monoclinic Pt7Sn3 (C2/m) | r2SCAN meta-GGA | volume: 16.9 Å³/atom
cubic NbWMo2 (1 1 0) surface (F-43m), 9.0-Å-thick slab | DFT-LDA (remark: doubtful: it includes the strain energy of another functional's geometry) | surface energy: 3.19 J/m2
hexagonal CsLuTe2 (P6_3/mmc) | PET-OMat-S (machine-learned potential) | lowest optical phonon at the zone centre (negative if imaginary): 23.50 cm⁻¹
tetragonal Ti2Pt2NiCuAl2 (P-4m2), Mn_Cu defect, 1/4 substitution | HSE06 hybrid DFT | substitution energy: 0.98 eV
Cr3Fe3GeAs2 (P31m), Au substituting for Fe, 1 in 9 | DFT (PBEsol) (remark: doubtful) | substitution energy: 1.62 eV
trigonal MoCrC2 (P-3m1), Ni_Cr defect (site 1 of 2), 1/8 substitution | DFT-LDA | density of states within about 0.4 eV of the Fermi level: 0.537 states/eV per atom
monoclinic Ti7CN6 (C2/m), V_Ti (q = 0) defect (site 1 of 4), 42-atom simulation cell, with respect to the elemental phases | r2SCAN+D3(BJ)-ATM | formation energy: 4.49 eV
monoclinic Rh2CoSe6 (1 1 0) surface (C2/m), 14.3-Å-thick slab | MACE-MPA-0 (machine-learned potential) | surface energy: 0.84 J/m2